At the r2SCAN+rVV10 level, a free-standing (001) film of 6 cation layers cut from polar orthorhombic (Pca21) HfO2 (polar axis c, with 4 H2O taken up on each face and 1 × (H⁺ taken off on the positive face and H⁺ added on the negative face) per 26 Å² cell) (remark: not checked against measurements; some molecules are loosely bound and turn easily; sensitive to the arrangement of H) shows a vacuum level on the side the polarization points toward minus that on the opposite side of -0.06 eV. At the HSE06 on r2SCAN+rVV10 geometries level, a vacuum-separated Hf0.5Zr0.5O2 (001) slab containing 6 cation planes and constructed from the non-centrosymmetric orthorhombic structure (space group Pca2_1) (polar axis: c, cation order: alternating Hf/Zr planes, cell: 1×2 (53 Å²), positive face: 3 F⁻ added per cell, negative face: 3 O replaced with F per cell) (remark: not checked against measurements; it may have no barrier to the lower form; only metastable) shows a vacuum level on the side the polarization points toward minus that on the opposite side of -0.11 eV. At the r2SCAN+rVV10 level, a vacuum-separated ZrO2 (101) slab containing 8 cation planes and constructed from the non-centrosymmetric orthorhombic structure (space group Pca2_1) (polar axis ∥ c, double-sided H2O adsorption at 3 per 37 Å² per face) (remark: not checked against measurements; it may have no barrier to the lower form; sensitive to the arrangement of H; only metastable) shows a vacuum level on the side the polarization points toward minus that on the opposite side of -2.49 eV and a ΔIP vs. bare film (bulk VBM reference, mean of both surfaces) of -0.41 eV. According to r2SCAN+rVV10, an isolated GaN(0001) slab of 6 cation planes built from the P6_3mc wurtzite phase (2×2 periodicity, ion pairs adsorbed at 3 per 35 Å², OH⁻ on the positive side and H⁺ on the negative side) (remark: not checked against measurements; sensitive to the arrangement of H) has a vacuum level on the side the polarization points toward minus that on the opposite side of 2.71 eV.